Simulation summary

formula; symmetry; method; remark; ρ₀λ product along a (constant mean free path approximation) [×10⁻¹⁶ Ω m²]; product of bulk resistivity and electron mean free path for current along b, with constant mean free path [×10⁻¹⁶ Ω m²]; (ρ₀λ)_c, constant mean free path [×10⁻¹⁶ Ω m²]; orientation-averaged ρ₀λ figure of merit in the constant-mean-free-path approximation [×10⁻¹⁶ Ω m²]
Ag2Ca; #74; r2SCAN; not checked against measurements; 12.1; 19.3; 15.8; 15.2
Pd2In; Pnma; PBEsol; not checked against measurements; 23.9; 11.1; 9.85; 12.8